DFT results

Formula	Space group	Method	Remark	Effective mass of electrons [mₑ]
Be1 Ca1 Te3 Zn1	No. 156	r2SCAN	-	0.18
Cd1 Li2 Se3 Si1 Te1	No. 8	r2SCAN	-	0.20
Cs1 Mg1 Se3 Y1	No. 63	optB88-vdW	doubtful	0.82
K2SrCdBiSb	I212121	HSE06	-	0.10